First-principles data

| formula | case | functional | remark | theoretical change in E_g on adding as many electrons to the undoped host in jellium [eV] | optical effective mass of the undoped host with the same number of electrons added in a jellium background [m₀] | bare plasma energy of the jellium-doped host at the same electron density [eV] |
|---|---|---|---|---|---|---|
| cubic SrTiO3 (Pm-3m) with Y on 12.5% of the Sr sites (2.1×10²¹ cm⁻³) | periodic array of neutral dopants, at the undoped r2SCAN lattice, no spin-orbit coupling | LAK on r2SCAN geometries | the same calculation in HSE06 missed its lab check; forms that distort the whole host were lower | 0.181 | 0.824 | 1.87 |